First-principles data

When CsCl-type yttrium monoantimonide [Pm-3m] is calculated with r2SCAN+rVV10, the width of the hyperbolic range of photon energy is 0.00 eV, the chroma C* is 6, the lightness L* is 68, the redness a* is -4, the yellowness b* is -5 and the least plasma energy over polarisations is 3.79 eV.
When the (30-38) surface of La2NiP2 [P63/mmc] (spin-restricted) is calculated with DFT-r2SCAN, the surface energy is 1.15 J/m².
When SrHgO2 [R-3m] is calculated with DFT-r2SCAN, the net moment is 0.00 μB per atom.
When BNH [Cm] is calculated with r2SCAN+D4, the volume is 8.9 Å³ per atom.
When MgNi4H5 [I4/m] is calculated with DFT-r2SCAN, the density is 6.47 g/cm³, the energy above competing phases is 62 meV/atom, the cohesive energy is 3.26 eV/atom and the states at Fermi level is 0.26 per eV per atom.
When majindeite (Mg2Mo3O8) (temperature: 300) is calculated with r2SCAN+U, the lattice thermal conductivity in its best direction at 300 K by the Boltzmann equation in r2SCAN+U is 22.03 W/(m K), the mean lattice thermal conductivity with one isotope of each element at 300 K by the Boltzmann equation in r2SCAN+U is 19.63 W/(m K), the share of the heat-carrying phonons' scattering that is by four-phonon collisions at 300 K by the Boltzmann equation in r2SCAN+U is 1.7 %, the free path beyond which half of the heat is carried at 300 K by the Boltzmann equation in r2SCAN+U is 75.0 nm, the lattice thermal conductivity along a at 300 K by the Boltzmann equation in r2SCAN+U is 22.03 W/(m K) and the lattice thermal conductivity along b at 300 K by the Boltzmann equation in r2SCAN+U is 22.03 W/(m K).
We ran r2SCAN+rVV10 on LaY5Te4 [R-3m] and found that its volume is 31.3 Å³ per atom.
We ran DFT-r2SCAN on the (331) surface of half-Heusler ZrCoBi (spin-restricted) (remark: may be polar) and found that its surface energy is 1.74 J/m².
We ran DFT-r2SCAN on CeHfGeO6 [P312] and found that its volume is 12.6 Å³ per atom.
We ran DFT-r2SCAN on the (10-2) surface of CuGaGeSiAs2P2 [P1] and found that its surface energy is 0.94 J/m².
We ran DFT-PBEsol on Ca3Cd [P42/n] and found that its shear modulus is 9 GPa and its Young's modulus is 24 GPa.
When Hf3Ir4Al [P4/mmm] is calculated with DFT-PBEsol, the energy of formation is -0.92 eV per atom.
When MnP-type NiSi [Pnma] is calculated with DFT-r2SCAN, the root-mean-square Fermi velocity is 7.44 10⁵ m/s, the plasma frequency along a is 5.71 eV, the plasma frequency along b is 5.49 eV and the plasma frequency along c is 5.06 eV.
When infinite-layer CaCuO2 is calculated with HSE06, on the structure from r2SCAN+U, the electronic permittivity is 4.94.
We ran DFT-r2SCAN on TlF3 [R-3c] and found that its energy of formation is -1.97 eV per atom. In experiments on TlF3 (Pnma), the formation enthalpy is -573.2 kJ/mol, or -1.485 eV/atom (298 K).
When Li4In11Sb [I4/mmm] is calculated with r2SCAN+rVV10, the volume is 22.9 Å³ per atom.
When ordered Ga0.5Al0.5Te [P63mc] is calculated with DFT-HSE06, the calculated band gap is 1.33 eV.
When La3Au3Bi4 [I-43d] (temperature: 300) is calculated with DFT-r2SCAN, the lattice thermal conductivity along c at 300 K by the Boltzmann equation in r2SCAN is 1.32 W/(m K).
When Lu3Sc4MgIr8 [Pm-3m] is calculated with DFT-r2SCAN, the resistivity at 300 K is 2.7 μΩ cm.
We ran Boltzmann equation in PET-MAD, on a structure that the potential relaxed and DFT didn't on AgSi4As3 [P-43m] (temperature: 300, grain: 50) and found that its mean lattice thermal conductivity at 300 K by the Boltzmann equation in a learned potential is 2.18 W/(m K), its lattice thermal conductivity in its best direction at 300 K by the Boltzmann equation in a learned potential is 2.18 W/(m K), its lattice thermal conductivity in its worst direction at 300 K by the Boltzmann equation in a learned potential is 2.18 W/(m K), its ratio of the best direction's lattice thermal conductivity to the worst's at 300 K by the Boltzmann equation in a learned potential is 1.00, its mean lattice thermal conductivity with one isotope of each element at 300 K by the Boltzmann equation in a learned potential is 2.18 W/(m K) and its mean width of the phonons, as a share of their frequency, at 300 K by the Boltzmann equation in a learned potential is 2.94 %.
When Al6Sb4O15 [P3] is calculated with DFT-r2SCAN, the energy of formation is -2.54 eV per atom.
We ran DFT-HSE06 on barium tritelluride (BaTe3) [P-421m] and found that its calculated least direct gap is 1.60 eV.
We ran DFT-r2SCAN on Ta6O [C2/c] and found that its net moment is 0.00 μB per atom.
When Sc2GaAl5 [P4/mmm] is calculated with DFT-r2SCAN, the net moment is 0.00 μB per atom.